First-principles data

Formula  Symmetry  Functional  Remark  Formation energy from the elements [eV per atom]
Pb2BiAsO6  P4/mmm  PBE  doubtful: it includes the strain energy of another functional's geometry  -0.86